Calculations on the ligand transfer F* + Si(CH3)4 → CH3* + SiF(CH3)3, which hands CH3 to a top Sn atom (originally bonded to 5 O and 1 F) on fluorinated rutile SnO2 (110) facet with 9.3 × 10¹⁴ F atoms/cm² (cell area 1.29 nm²) with r2SCAN+rVV10 (remark: sensitive to the slab's thickness) yield a C-Sn distance at the transition state (a bond that the reaction forms) of 2.17 Å, a Si-F distance at the transition state (a bond that the reaction forms) of 2.32 Å, a Si-C distance at the transition state (a bond that the reaction breaks) of 2.59 Å, a F-Sn distance at the transition state (a bond that the reaction breaks) of 1.99 Å and a lower bound on the transition state's imaginary frequency of 113 cm-1.